First-principles data

1. Ga4Al4P3As5 [Pm], S substituting for P (next to 2 Al and 2 Ga), 1 in 6: MACE-MPA-0 (machine-learned potential) substitution energy E_sub -0.42 eV
2. ordered Ga₀.₅Al₀.₅N [R3m, No. 160], Cd on the Al site, 1 out of 7: DFT (PBEsol) substitution energy E_sub 5.60 eV
3. BiSb₃Te₆, Br on the Te site (site 1 of 6) in a sheet, 1 out of 12: DFT (PBE) substitution energy E_sub -0.12 eV
4. moissanite-6H (SiC), B on the C site (site 1 of 3), 1 out of 24: DFT (PBE) (remark: doubtful: it includes the strain energy of another functional's geometry) substitution energy E_sub 2.03 eV
5. ordered CdSe₀.₅Te₀.₅ [P3m1, No. 156], P on the Te site, 1 out of 9: SevenNet-l3i5+D3(BJ) (machine-learned potential) substitution energy E_sub 0.99 eV
6. Zn2SiO4 [I-42d], Cu substituting for Zn, 1 in 8: DFT (PBE) substitution energy E_sub 2.45 eV
7. AlBN₂ [P3m1, No. 156], Sc on the Al site (site 1 of 2), -2% biaxial strain in the (0001) plane (indexed on the ordered cell), 1 in 8: DFT (LDA) (remark: doubtful: it includes the strain energy of another functional's geometry) substitution energy E_sub 1.44 eV
8. titanium tin selenide (TiSn₂Se₆) [P3̄m1, No. 164], Bi on the Sn site, 1 out of 8: PET-OMat-S (machine-learned potential) (remark: doubtful: it includes the strain energy of another functional's geometry) substitution energy E_sub 0.95 eV
9. Ta₂V₃Mn intermetallic [R3̄m, No. 166], Nb on the vanadium site, 1 out of 12: DFT (r2SCAN) (remark: doubtful: it includes the strain energy of another functional's geometry) substitution energy E_sub 0.80 eV
10. InGa3Se4 [P3m1], Zn substituting for Ga (site 3 of 3), 1 in 12: PET-OMat-S+D3(BJ) (machine-learned potential) substitution energy E_sub 0.54 eV
11. lithium antimonide (LiSb) [P4/mmm, No. 123], Ga on the Li site, 1 out of 16: SCAN substitution energy E_sub 1.63 eV
12. KCu4S3 [P4/mmm], Br substituting for S (8-fold site), 1 in 12: DFT (PBEsol) substitution energy E_sub 0.19 eV
13. MgZnO2 [P3m1], Cu substituting for Zn (site 2 of 2), 1 in 8: DFT (r2SCAN) substitution energy E_sub 2.69 eV
14. CoPtSi2 [Pmn21], Ga substituting for Pt, 1 in 8: DFT (PBEsol) substitution energy E_sub 2.48 eV
15. fcc Sc, substitutional Ta, 1 out of 27: PET-MAD-S 1.6 (machine-learned potential) substitution energy E_sub 0.73 eV
16. InGa₂PAs₂ [P3m1, No. 156], Cd on the Ga site (next to 1 As and 3 P), 1 out of 8: PW91 (remark: doubtful: it includes the strain energy of another functional's geometry) substitution energy E_sub 0.76 eV